DFT results

When MgZnF4 (Cmmm) is calculated with PBE, the volume is 11.8 Å³ per atom.